When F adatom on clean Ag(111) (coverage of 0.87 nm⁻²) is calculated with rev-vdW-DF2 (remark: the same calculation in r2SCAN+rVV10 missed its lab check), the E_ads (negative for stable adsorption) is -3.78 eV and the energy of adsorption from half an isolated F2 molecule is -2.60 eV. We ran HSE06//r²SCAN+rVV10 on a single C adatom on bare α-Al2O3(0001) (remark: the same calculation in r2SCAN+rVV10 missed its lab check on barriers) and found that its E_a for hopping along the fast-diffusion direction is 1.434 eV. When transfer of the CH3C(O)CHC(CH2)O ligand from adsorbed Mo(CH3C(O)CHC(CH2)O) to the Mo(111) surface, giving Mo* and CH3C(O)CHC(CH2)O* is calculated with harmonic transition-state theory on RPBE//rev-vdW-DF2 (remark: the barrier may be far too high, as the path may not begin at the reactant's lowest pose), the base-10 logarithm of the forward reaction rate constant in s⁻¹ at 200 °C is 10.1, the base-10 logarithm of the forward reaction rate constant in s⁻¹ at 300 °C is 10.7, the base-10 logarithm of the forward reaction rate constant in s⁻¹ at 400 °C is 11.1 and the base-10 logarithm of the per-site reverse rate constant in s⁻¹ at 300 °C and unit coverages is 10.3. We ran rev-vdW-DF2 on Al(CH3) adsorbed on Al/Rh-terminated RhAl(110) and found that its total net Bader charge summed over the adsorbate atoms is 1.07 e, its adsorption-induced work function shift Δφ for a surface area of 1.01 nm² per adsorbate is -0.30 eV and its harmonic ν_max of the adsorbate is 3017 1/cm. When a defect pair of N at the O position and Si at the Ga position in Ga1 In1 O4 Zn1 (space group P2/m) (Ga and Zn ordered in rows, charge +2, C1 symmetry, atom: the defect's N, with 1 O, 1 Si, 1 Ga and 1 Zn as neighbours) is calculated with r2SCAN, the single-atom spring constant k_max along the stiffest direction with all other atoms clamped is 29.3 eV/Å², the second-largest eigenvalue of the single-atom Hessian (all other atoms frozen) is 14.3 eV/Å² and the minimum principal value of the onsite force-constant tensor Φ_ii (all other atoms clamped) is 12.6 eV/Å². When gaseous V(O)Me (name: methyloxovanadium) is calculated with r²SCAN-D4//ωB97X-D3(BJ) (remark: not checked against measurements), the IE_v is 7.99 eV, the IE_ad is 7.65 eV, the vertical electron affinity EA_v is 1.12 eV, the EA_ad is 1.23 eV and the anion vertical detachment energy is 1.34 eV. When tantalum segregated at the Ru(0001)∥TiN(001) coincidence interface (1.01 nm² of interface per solute atom, surface cell ratio 16:11, relative rotation 4.3°, residual TiN strain 3.1% / -0.2%) is calculated with RPBE (remark: the same calculation in r2SCAN missed its lab check; an idealized interface, with no sites tried inside the TiN), the ΔW_sep per solute atom (Rice-Wang), solute on the Ru fracture surface, negative for embrittlement is 0.17 eV. When the gas-phase reaction TaH(OMe)4 → Ta(OMe)3 + MeOH is calculated with ωB97M-V//PBE0-D3(BJ) (remark: not checked against measurements; the saddle lies below the separated products), the enthalpy of activation, ΔH‡, at T = 298 K for one step is 233.1 kJ mol⁻¹, the ΔG^‡ for one step at 298 K, 1 bar is 231 kJ mol⁻¹, the ΔG^‡ for one step at 500 K, 1 bar is 229 kJ mol⁻¹ and the ΔG^‡ for one step at 700 K, 1 bar is 229 kJ mol⁻¹. When the reaction in water with HF and Sb(OH)2(OSb(OH)2) as reactants and SbF(OH)2 and Sb(OH)3 as products (purely implicit solvation in pure water, undissociated molecules at 1 M) is calculated with LC-ωPBE-D3(BJ)/SMD//B3LYP-D4 (remark: checked against only a few measurements; the continuum hydrates HF too weakly), the G(products) − G(reactants) at 25 °C is -39.9 kJ mol⁻¹. When a surface O atom (bonded to Si, and to Si of the adsorbate; 0.1 Å above the adsorbate-free surface's top heavy atom) beside the adsorbed product of the step O-SiH(NMe2)2* + H2O → O-SiH(NMe2)(OH)* + HNMe2 (earlier: SiH(NMe2)3 binds at O-H and loses NMe2 as HNMe2) on OH-terminated α-cristobalite SiO2(101) bearing 4.9 single Si–OH groups per square nanometer (surface coverage 0.61 nm⁻²) is calculated with r²SCAN on r²SCAN+rVV10 geometries (remark: the product may have lower forms), the Q_Bader of O (ground state) is -1.63 e and the Q_Bader of O (final state, incl. core-hole charge) is -0.91 e. When an O atom (bonded to 1 Si at 1.61 Å and 1 W at 1.95 Å with an angle of 135°; 2.2 Å into the amorphous SiO2 from the electrode's outer plane) in a stack of sandwich of non-crystalline SiO2 between tungsten (110) slabs enriched in oxygen by 1.8 atoms per nm² is calculated with PBEsol ΔSCF on r²SCAN geometries (remark: atoms' shifts narrowly missed their lab check; one small model of the interface; the stack has a lower, rebuilt form; the shift's zero is unsure by a few tenths of an eV), the ΔBE(O 1s) vs. the mean in amorphous SiO2 at 3–5.5 Å from the metal is -1.56 eV, the initial-state component of the O 1s BE shift (vs. mean BE 3–5.5 Å from the metal in a-SiO2) is -0.06 eV and the final-state contribution to the O 1s core-level shift relative to the mean line in amorphous SiO2 3 to 5.5 Å from the metal is -1.50 eV. When (Zn, Mo)-codoped w-GaN with Zn on 6.25% and Mo on 2.08% of cation sites (relaxed lattice parameters and positions (zero stress), one Ga44Zn3MoN48 SQS, no configurational averaging) is calculated with r²SCAN+rVV10, the average effective coordination number of Ga is 4.0, the average bond length l_av of Ga is 1.943 Å, the average effective coordination number of Zn is 3.9, the average bond length l_av of Zn is 2.013 Å, the average effective coordination number of Mo is 4.0 and the average bond length l_av of Mo is 1.872 Å. We ran optB88-vdW//rev-vdW-DF2 on the dissociation of adsorbed CH2CCH2 into adsorbed CH2CCH and H on the Al/Ir-terminated IrAl(110) surface (remark: the same calculation in rev-vdW-DF2 missed its lab check) and found that its intrinsic activation energy of the surface step, from the adsorbed reactant is 0.73 eV and its TS energy vs. gas-phase reactant is -0.99 eV. We ran r²SCAN+rVV10 on Ta(NMe2)5 adsorbed on a free monolayer of MoS2, with one top S in 16 missing (coverage 0.72 per nm², intact) (remark: the gap nearly closes, so it's sensitive to the cell and method) and found that its surface deformation energy is 0.00 eV, its adsorbate deformation energy is 0.01 eV, its interaction energy of the deformed adsorbate and surface is -0.89 eV and its ΔE_c,nl on adsorption (nonlocal dispersion term) is -0.70 eV. When a Ga atom (bonded to 4 O; 3.97 Å from the defect) at an O vacancy (charge 0; the missing O was bonded to 2 In, 1 Ga and 1 Zn; nearest metals Ga at 1.6 Å, In at 1.7 Å, Zn at 2.1 Å, In at 2.5 Å and In at 3.5 Å) in amorphous oxide with a metal composition of In:Ga:Zn = 2:3:1 is calculated with r2SCAN (remark: such values missed their lab check; a learned potential made the glass), the quadrupole interaction constant C_Q of the ⁷¹Ga nucleus is 10.6 MHz and the η (EFG) is 0.62. We ran binary-encounter-Bethe (BEB) theory on Hartree-Fock orbitals with an ωB97M-V threshold on gaseous PH(iPr) (name: hydrido(isopropyl)phosphorus) (remark: not checked against measurements) and found that its total ionisation cross section σ_ion for 10 eV electrons is 0.212 Å², its total ionisation cross section σ_ion for 12 eV electrons is 0.746 Å², its total ionisation cross section σ_ion for 15 eV electrons is 1.95 Å², its total ionisation cross section σ_ion for 20 eV electrons is 4.66 Å², its total ionisation cross section σ_ion for 30 eV electrons is 8.57 Å² and its total ionisation cross section σ_ion for 50 eV electrons is 11.6 Å².